At the DD-PBE0 on HSE06 geometries level, the F_N-In_Ga associate in α-gallium nitride (charge +1, spin 1/2, about Cs symmetry, nucleus: Ga with 4 N at 1.93 to 1.95 Å, 3.26 Å from the atom with the most spin, mean of 2 alike) (remark: this charge is never the stable one) shows a local spin population from Voronoi analysis of 0.006 electrons. At the r²SCAN + T-matrix and Boltzmann transport level, the point defect N_O in monoclinic hafnium oxide (P21/c) (threefold-coordinated O site, charge state +4, 1 unpaired electron, N relaxed off-site into an interstitial–vacancy-like geometry, free-carrier scattering excluded, 1×10²⁰ defects/cm³, averaged over directions) (remark: this method missed its lab check on dopants that give free carriers; the defect's scattering is probably a little low; leaves out scattering by the defect's spin or reorientation; the host's anharmonic force constants fit less well than usual) shows a lattice thermal conductivity (LTC) at T = 200 K of 13.4 W/m·K, a lattice thermal conductivity (LTC) at T = 400 K of 7.55 W/m·K and a lattice thermal conductivity (LTC) at T = 600 K of 5.45 W/m·K. At the TASK level, N_O near the a-Al2O3/a-InGaZnO4 interface (distance to interface 2 = 0.6 Å, in a-InGaZnO4, nearest neighbors 1 × Al, 1 × Ga, 1 × In) (remark: one site in one model; a metastable level in HSE06; includes a wider rearrangement of the stack; not converged with the cell's size; an unsure charge correction; the same calculation in HSE06 missed its lab check) shows a (+3/+2) charge transition level above the VBM of amorphous InGaZnO4 of 1.10 eV. According to r²SCAN ΔSCF on r²SCAN+rVV10 geometries, a C atom (in C2H5OSi; bonded to 2 H, O and C) of the adsorbed product of the step O-H* + (O)2Si(OEt)2* → (O)3Si(OEt)* + EtOH (earlier: Si(OEt)4 binds at O-H and loses OEt as EtOH, then the grafted group loses OEt as EtOH to another O-H) on a-SiO2 with OH coverage of 4.1 nm⁻² (surface concentration Γ = 0.69 nm⁻²) (remark: its lab check passed, but had no case like this; one small patch, and a learned potential made the glass; the surface is metastable, as it has a lower form; the product may have lower forms) has a C 1s binding energy (referenced to the vacuum level of the adsorbate-free surface, calibrated to one measured line) of 292.00 eV. According to r2SCAN, an O atom (neighbours In at 2.08 Å (which has 5 O), In at 2.12 Å (3 O), In at 2.15 Å (6 O); 2.79 Å from the defect) at an O vacancy (charge 0; the missing O was bonded to 3 In; nearest metals In at 1.8 Å, In at 2.0 Å, In at 2.6 Å, In at 3.5 Å and In at 3.8 Å) in amorphous-phase In2O3 (remark: such values missed their lab check; a learned potential made the glass; the structure isn't a minimum in HSE06) has a ¹⁷O NMR quadrupolar coupling parameter C_Q of 4.90 MHz and an asymmetry parameter of the nuclear quadrupole interaction of 0.29. According to rev-vdW-DF2//r²SCAN+rVV10, the removal of one surface atom as IrO3(g) on O-adsorbed Ir(100) (θ = 20.4 O/nm², initially adsorbate-free surface) (1.18 nm^2 surface supercell) (remark: not checked against measurements; a rebuilt layer, which a real surface needn't reach; an upper bound; r2SCAN+rVV10's magnetism here may be an artefact; this coverage is unstable against its neighbours, or a lower structure was missed) has an E_removal (easiest site found, any ligands from the surface) of 4.48 eV. According to HSE06 on r²SCAN geometries, an O atom (bonded to 1 In and 2 Ga at 1.81 to 2.15 Å) in amorphous InGaZnO_x (In/Ga/Zn molar ratio 1/4/1) (quenched structure 6, no defects) (remark: such values missed their lab check; a learned potential made the glass) has a ¹⁷O NMR quadrupolar coupling parameter C_Q of 5.30 MHz. At the optB88-vdW//rev-vdW-DF2 level, H2O adsorbed on Ru(10-15) precovered with 5.9 C2H5 per nm² (1.35 nm² cell) (remark: the same calculation in rev-vdW-DF2 missed its lab check on clean surfaces; the layer has a lower arrangement that the search missed; the search may have missed a lower arrangement of the layer) shows a surface binding energy of the adsorbate, Eb (negative if bound) of -0.37 eV. According to r²SCAN+rVV10, the etch reaction LiF(s) + 2 CH3CN(g) → LiF(CH3CN)2(g) of LiF (bulk) (Fm-3m) has an overall energy of reaction per atom etched of 1.50 eV. At the r²SCAN+rVV10 level, the reaction Zr* + 4 F* + 4 H2(g) → Zr vacancy + ZrH4(g) + 4 HF(g) at a top Zr atom (originally bonded to 6 F) on (-111) surface of β-ZrF4 (1.80 nm^2 surface supercell) (remark: this method missed its lab check on which materials etch) shows an overall energy of reaction per atom etched of 12.43 eV. At the HSE06 level, a Si atom (bonded to 3 C at 1.84 to 1.87 Å and 1 O at 1.85 Å; bonded to the added O; 3.3 Å into the 4H-SiC from the interface at the Si face (0001) of 4H-SiC) at a regular C-C bond with added O (charge +2; 0.9 Å into the 4H-SiC from the interface at the Si face (0001) of 4H-SiC) in a stack of model 4 of the polar SiO2/4H-SiC interfaces (remark: one small model of the interface; atoms move off their sites; the passivant doesn't stay bonded at the defect; a bond of the stack has broken; the named bond stays whole, and another breaks) shows a silicon partial atomic charge (IAO scheme, ground state) of 1.21 e. At the level of a mean-field microkinetic model on optB88-vdW//rev-vdW-DF2 (worse than guessing on published processes), a thermal ALD process for Mo2N with a MoCl4 dose, then a (CH3)3CNH2 dose, on Mo/N-terminated β-Mo2N(001) (doses: 10 Pa for 2 s then 100 Pa for 10 s, with 5 s purges) (remark: this model missed its lab check; the model lacks some of a nitride's states, so a lack of growth may be false; no growth of Mo2N, with solid MoCl2 favoured; that may be false, as this functional puts deposition too far uphill) shows a net Mo atom uptake per ALD cycle at 100 °C of 0.00 atoms/nm², a net N atom uptake per ALD cycle at 100 °C of 0.00 atoms/nm², a net Mo atom uptake per ALD cycle at 200 °C of 0.00 atoms/nm², a net N atom uptake per ALD cycle at 200 °C of 0.00 atoms/nm², a net Mo atom uptake per ALD cycle at 300 °C of 0.00 atoms/nm² and a net N atom uptake per ALD cycle at 300 °C of 0.00 atoms/nm². At the PBE0-D3(BJ)//ωB97X-D3(BJ) level, the gas-phase protolysis ScCp3 + N2H4 → Sc(NH2NH)Cp2 + CpH (remark: the same calculation in ωB97M-V missed its lab check on activation energies) shows a relative enthalpy ΔH of the singlet TS in step 1 of 2 at 298 K (separated reactants as zero) of -9.4 kJ mol⁻¹. According to transition-state theory with Eckart tunneling on r²SCAN-D4//ωB97X-D3(BJ), the protonolysis reaction RuOF4(g) + CH3OH(g) → RuO(CH3O)F3(g) + HF(g) (remark: the same calculation in ωB97M-V missed its lab check on rates; overstated, as the saddle lies below the reactants) has a log10 rate constant (cm3 molecule-1 s-1, 100 °C, high-P limit) of -11.0, a log10 rate constant (cm3 molecule-1 s-1, 200 °C, high-P limit) of -11.7, a log10 rate constant (cm3 molecule-1 s-1, 300 °C, high-P limit) of -12.0 and a log10 rate constant (cm3 molecule-1 s-1, 400 °C, high-P limit) of -12.3. According to r2SCAN, the point defect Cl_O in monoclinic zirconia (O sublattice position coordinated by 3 Zr atoms, mean separation 2.09 Å, total spin magnetization 0 μB (charge state +3), 1 μB (charge state +2), metastable state of the +2 defect) (remark: it has rearranged away from the named sites; the same atoms are lower as another defect; one charge is never the lowest (negative U); one charge would lose its carrier to a band; such energies were too low in their lab check) has a vertical emission energy for recombination of a conduction band electron with the defect in charge state +3 of 1.04 eV. At the PBEsol on rescaled r²SCAN geometries level, the complex of two tantalum atoms replacing two copper atoms in cubic copper (Fm-3m) (108 atoms in the defect-free supercell) (remark: the same calculation in r2SCAN missed its lab check on indium's pairs in Cu and Ag; the interaction reaches far, so further shells and periodic images may matter) shows a binding energy of the lowest-energy configuration found (positive = attractive) of 0.176 eV. According to DD-r²SCAN, the point defect Hf_Y in cubic yttrium oxide (Y sublattice position coordinated by 6 O atoms, mean separation 2.28 Å, total spin magnetization 1 μB (charge state 0), 0 μB (charge state -1), metastable state of the -1 defect) (remark: a lower electronic state was found; the host also self-traps holes; such values missed their lab check) has an emission FWHM at 0 K for hole capture in charge state -1 of 0.50 eV. At the HSE06 level, an N vacancy near the interface of Si3N4 on the polar faces of GaN (2.2 Å into the amorphous Si3N4 from interface 2, the N face, (000-1), of GaN against Si3N4, at a site bonded to 3 Si) (remark: one site in one model; one charge is only metastable; the glass itself may hold the carrier; this method missed its lab check) shows a vertical transition level relative to the valence band maximum of GaN, q = -1 → 0 of 2.93 eV, an energy gained by relaxing the defect in charge state 0 from the geometry of charge state -1 of 0.97 eV and an offset ΔQ of the potential energy minima in the configuration coordinate diagram, 0/-1 of 1.9 amu^½ Å. At the HSE06 level, the point defect Ag_C in cubic diamond (carbon) (charge -1, spin 1, about C3v symmetry, nucleus: C with 4 C at 1.51 to 1.55 Å, 3.98 Å from the atom with the most spin, mean of 3 alike) shows a smallest-magnitude principal value of the ¹³C hyperfine tensor of 10.8 MHz, an intermediate-magnitude principal value of the ¹³C hyperfine tensor of 11.0 MHz, a largest-magnitude principal value of the ¹³C hyperfine tensor of 15.1 MHz and a core-polarization contribution to the ¹³C isotropic hyperfine coupling constant of -1.15 MHz. According to r2SCAN, Cr diffusing interstitially in zinc-blende indium phosphide (F-43m) (path: the lowest for long-range travel, charge +1) has a migration energy of 0.78 eV. According to r²SCAN+rVV10, Li and Zr co-doped wurtzite GaN (8.33% and 16.7% of cation sites, respectively) (σ = 0, Ga36Zr8Li4N48 SQS (one configuration), lowest path found for P reversal of 48 f.u., no constraint on the path) (remark: not checked against measurements) has a ferroelectric switching barrier of 82.3 meV per formula unit. At the PBEsol level, the band of the antisymmetric Sn-C stretch of CH3 bonded to Sn (one mode per cell) at the reacting site after the step O-SnMe3* + H2O → O-SnMe2(OH)* + CH4 (earlier: SnMe4 binds at O-H and loses Me as CH4) on a-InGaZnO4 surface at a coverage of 6.9 OH/nm² (supercell cross-section 1.2 nm²) (remark: such values missed their lab check in r2SCAN+rVV10; one small patch, and a learned potential made the glass; another conformer than in r2SCAN+rVV10; the product may have lower forms) shows a harmonic frequency of 545 cm-1. At the LAK on r²SCAN geometries level, an O atom (bonded to 2 In, 1 Ga and 1 Zn; 3.73 Å from the defect) at an O vacancy holding two H (charge 0; as two H on metals; the missing O was bonded to 2 In and 2 Ga; nearest metals Ga at 1.6 Å, Ga at 1.9 Å, In at 2.9 Å, In at 3.4 Å and In at 3.5 Å) in amorphous In-Ga-Zn oxide (In:Ga:Zn = 3:2:1) (remark: such values missed their lab check; a learned potential made the glass; includes a lasting rearrangement of the glass) shows a ¹⁷O NMR quadrupolar coupling parameter C_Q of -1.69 MHz. According to ωB97M-V//ωB97X-D3(BJ), the gas-phase abstraction W((CH3)3CN)2(N(CH3)2)2 + CH3 → W(CH3C(CH2)(CH3)N)((CH3)3CN)(N(CH3)2)2 + CH4 (remark: this method missed its lab check on transition metals' reaction enthalpies) has a molar reaction enthalpy ΔrH at T = 298 K of -8.3 kJ mol⁻¹, a ΔG_rxn (100 °C, 1 bar) of -11.2 kJ mol⁻¹, a ΔG_rxn (200 °C, 1 bar) of -12.0 kJ mol⁻¹, a ΔG_rxn (300 °C, 1 bar) of -12.7 kJ mol⁻¹ and a ΔG_rxn (400 °C, 1 bar) of -13.3 kJ mol⁻¹.